wurtzite AlN co-doped with Li (8.33% of cation sites) and P (8.33% of cation sites) (stress-free, one Al40Li4P4N48 SQS, homogeneous ferroelectric reversal along the path through the layered-hexagonal nonpolar reference) was studied in r2SCAN (remark: not checked against measurements), where its energy barrier for polarization reversal equals 170.1 meV per formula unit, its end-point energy difference of the switching path (final minus initial) at fixed dopant arrangement equals 10.9 meV per formula unit and its half of the polarisation reversal 2P_s along the c-axis equals 134.5 μC cm⁻².
gallium-doped ZrO2 in the polar Pca2_1 phase, Ga on 6.25% of cation sites with compensating V_O on 1.56% of O sites ((001) layer, -2% biaxial strain, one quasi-random Zr30Ga2O63 structure, lowest polarization-inversion path found with no constraint on the path, 32 formula units) was studied in PBEsol (remark: not checked against measurements; its saddle is one of uniform reversal), where its energy barrier for polarization reversal equals 29.4 meV per formula unit.
Within r2SCAN, strontium-doped Hf0.75Zr0.25O2 in the polar Pca2_1 phase, Sr on 6.25% of cation sites with compensating V_O on 3.12% of O sites (cell relaxed to zero stress, single Hf23Zr7Sr2O62 SQS, all units switched together through Pbcm, oxygen penetrating the cation planes) (remark: not checked against measurements) is found to have an energy barrier for polarization reversal of 144.2 meV per formula unit, an end-point energy difference of the switching path (final minus initial) at fixed dopant arrangement of -3.4 meV per formula unit and a half of the polarisation reversal 2P_s along the c-axis of 63.8 μC cm⁻².
wurtzite Al0.75Sc0.25N carrying Ca on the cation sublattice at 4.17% site occupancy and O on the anion sublattice at 4.17% site occupancy (0 GPa, one Al34Sc12Ca2N46O2 quasirandom supercell, lowest of the unconstrained ferroelectric switching paths found, 48 formula units) was studied in LDA (remark: not checked against measurements), where its energy barrier for polarization reversal equals 67.3 meV per formula unit.
w-AlN with 8.33% As on the anion sublattice (zero stress, Al48N44As4 supercell, homogeneous polarization switching via the layered hexagonal phase) was studied in LDA (remark: not checked against measurements), where its energy barrier for polarization reversal equals 326.0 meV per formula unit, its end-point energy difference of the switching path (final minus initial) at fixed dopant arrangement equals 0.0 meV per formula unit and its half of the polarisation reversal 2P_s along the c-axis equals 126.6 μC cm⁻².
Within r2SCAN+rVV10, Pca2₁ ZrO2 with Al on 6.25% and Ta on 6.25% of the cation sites (ε = -2% (biaxial), (001) film, Zr28Al2Ta2O64 SQS supercell, uniform P reversal along the tetragonal-mediated path) (remark: not checked against measurements) is found to have an energy barrier for polarization reversal of 40.6 meV per formula unit, an end-point energy difference of the switching path (final minus initial) at fixed dopant arrangement of 2.1 meV per formula unit and a half of the polarisation reversal 2P_s along the c-axis of 56.5 μC cm⁻².
silicon-doped wurtzite Al0.75Sc0.25N (6.25% of the cation sites) with 2.08% compensating cation vacancies ((0001) layer, -2% biaxial strain, one quasi-random Al32Sc12Si3N48 structure, lowest polarization-inversion path found with no constraint on the path, 48 formula units) was studied in r2SCAN+rVV10 (remark: not checked against measurements), where its energy barrier for polarization reversal equals 73.6 meV per formula unit.
wurtzite AlN co-doped with Zn (16.7% of cation sites) and Ti (16.7% of cation sites) ((0001) layer, -3% biaxial strain, one quasi-random Al32Zn8Ti8N48 structure, lowest polarization-inversion path found with no constraint on the path, 48 formula units) was studied in r2SCAN (remark: not checked against measurements), where its energy barrier for polarization reversal equals 85.1 meV per formula unit.
Within r2SCAN+rVV10, wurtzite GaN with In on 8.33% of the cation sites ((0001) film at 0% biaxial strain, one quasi-random Ga44In4N48 cell, uniform polarization reversal through the layered hexagonal structure) (remark: not checked against measurements) is found to have an energy barrier for polarization reversal of 568.3 meV per formula unit, an end-point energy difference of the switching path (final minus initial) at fixed dopant arrangement of 0.0 meV per formula unit and a half of the polarisation reversal 2P_s along the c-axis of 131.4 μC cm⁻².
polar orthorhombic (Pca21) ZrO2 with N on 3.12% of the anion sites and H on 3.12% of the anion sites (stress-free, Zr32O60N2H2 cell, uniform polarization reversal with the polar and spacer layers swapping roles) was studied in LDA (remark: not checked against measurements), where its energy barrier for polarization reversal equals 51.6 meV per formula unit, its end-point energy difference of the switching path (final minus initial) at fixed dopant arrangement equals 39.3 meV per formula unit and its half of the polarisation reversal 2P_s along the c-axis equals 54.3 μC cm⁻².
Within r2SCAN, polar orthorhombic (Pca21) Hf0.25Zr0.75O2 with Sc on 12.5% of the cation sites and compensating vacancies on 3.12% of the O sites (stress-free, one quasi-random Zr21Hf7Sc4O62 cell, lowest unconstrained path found for polarization reversal in 32 formula units) (remark: not checked against measurements; its saddle is one of uniform reversal) is found to have an energy barrier for polarization reversal of 14.1 meV per formula unit.
zinc-doped ZrO2 in the polar Pca2_1 phase, Zn on 3.12% of cation sites with compensating V_O on 1.56% of O sites (Zr31ZnO63 SQS (one configuration), (111) film strained biaxially by +2%, collective polarization reversal with role reversal of polar and spacer layers) was studied in LDA (remark: not checked against measurements), where its energy barrier for polarization reversal equals 24.9 meV per formula unit, its end-point energy difference of the switching path (final minus initial) at fixed dopant arrangement equals 13.4 meV per formula unit and its half of the polarisation reversal 2P_s along the c-axis equals 46.2 μC cm⁻².
terbium-doped Hf0.5Zr0.5O2 in the polar Pca2_1 phase, Tb on 6.25% of cation sites with compensating V_O on 1.56% of O sites (cell relaxed to zero stress, single Hf15Zr15Tb2O63 SQS, all units switched together through Pbcm, oxygen penetrating the cation planes) was studied in PBEsol (remark: not checked against measurements), where its energy barrier for polarization reversal equals 145.9 meV per formula unit, its end-point energy difference of the switching path (final minus initial) at fixed dopant arrangement equals 3.5 meV per formula unit and its half of the polarisation reversal 2P_s along the c-axis equals 66.2 μC cm⁻².
the polar o-phase of ZrO2 (Pca2₁) (+2% biaxially strained (101) film, homogeneous polarization reversal by polar/spacer layer interchange) was studied in r2SCAN (remark: not checked against measurements), where its energy barrier for polarization reversal equals 24.0 meV per formula unit and its half of the polarisation reversal 2P_s along the c-axis equals 44.8 μC cm⁻².
polar orthorhombic (Pca21) HfO2 with N on 3.12% of the anion sites and compensating vacancies on 1.56% of the O sites ((001) thin film, ε_biaxial = -2%, Hf32O61N2 supercell, coherent switching by interchange of the polar and spacer layers) was studied in HSE06 on r2SCAN+rVV10 geometries (remark: not checked against measurements), where its energy barrier for polarization reversal equals 82.3 meV per formula unit.
Within r2SCAN, lutetium-doped HfO2 in the polar Pca2_1 phase, Lu on 6.25% of cation sites with compensating V_O on 1.56% of O sites (Hf30Lu2O63 SQS (one configuration), (111) film strained biaxially by -2%, collective polarization reversal, anions crossing the cation planes, Pbcm-mediated) (remark: not checked against measurements) is found to have an energy barrier for polarization reversal of 165.2 meV per formula unit, an end-point energy difference of the switching path (final minus initial) at fixed dopant arrangement of 8.4 meV per formula unit and a half of the polarisation reversal 2P_s along the c-axis of 67.4 μC cm⁻².